DFT results

## alpha-cristobalite SiO2 (101) surface carrying 4.9 × 10¹⁴ single silanols/cm², loss peak (mostly the O-H stretch of hydrogen-bonded OH bonded to Si) in the infrared difference spectrum (after less before, reacting groups only, field normal to the surface, 20 cm-1 line width) of the step O-Hf(C5H5)2Cl* + H2O → O-Hf(C5H5)2(OH)* + HCl (earlier: HfCp2Cl2 binds at O-H and loses Cl as HCl), cell area 1.6 nm²
r2SCAN+rVV10 results
remark: such values missed their lab check in r2SCAN+rVV10; the product may have lower forms
wave number (harmonic): 3558 cm-1

## H-terminated Si(100)-(2×1) (one H per dimer atom), band of the C-H stretch of CH2 bonded to C and N (the 4th highest in wavenumber of 4 such; one mode per cell) at the reacting site after the step Si-H* + Hf(NEt2)4 → Si-Hf(NEt2)3* + HNEt2, cell area 1.2 nm²
r2SCAN+rVV10 results
remark: the product may have lower forms
wave number (harmonic): 2824 cm-1
ν_anh (Morse estimate): 2686 cm-1
harmonic band position after H → D exchange: 2067 cm-1

## bare (0001)-oriented Ru, band of the rock of CH3 bonded to N (mixed with the antisymmetric N-C stretch of CH3 bonded to N; the 3rd highest in wavenumber of 3 such; 2 modes per cell) at the reacting site before the step NMe2* + H* → HNMe2 (earlier: HNMe2 dissociates at a bond to H), cell area 1.0 nm²
GGA-PBEsol results
remark: such values missed their lab check in r2SCAN+rVV10
intensity-weighted ⟨ν̃_harm⟩: 1012 cm-1

## α-aluminum(III) oxide, nearest-neighbor C(Al)–F(O) pair, charge +3, C1 symmetry, local vibrational mode: the 3rd highest of 3, mostly of atoms other than the defect's C and F
PBEsol at r2SCAN's lattice results
remark: its lab check passed, but had no case like this
wave number within the harmonic approximation: 1033 cm-1

## hydroxylated monoclinic HfO2(-111) with terminal and bridging OH densities of 2.3 and 2.3 nm⁻² respectively, band of the O-H stretch of hydrogen-bonded OH bonded to two Hf (the higher in wavenumber of 2 such; one mode per cell) at the reacting site after the step O-H* + MoOCl4 → O-MoOCl3* + HCl, cell area 1.3 nm²
GGA-PBEsol results
remark: such values missed their lab check in r2SCAN+rVV10; other bonds also changed, which the equation doesn't show; the product may have lower forms
wave number (harmonic): 2910 cm-1